formula; space group; functional; mean electron mass by G0W0 [mₑ]
ordered CdTe0.2Se0.8; P3m1, no. 156; G₀W₀@r2SCAN, with spin-orbit coupling where it matters, averaged at 300 K, over all directions; 0.125
In4SnTe7; Pmn21; G₀W₀@r2SCAN, with spin-orbit coupling where it matters, averaged at 300 K, over all directions; 0.522
Zn5Te4Se; P3m1; G₀W₀@r2SCAN, with spin-orbit coupling where it matters, averaged at 300 K, over all directions; 0.241
BiInTe; Pnma, no. 62; G₀W₀@r2SCAN, with spin-orbit coupling where it matters, averaged at 300 K, over all directions; 0.198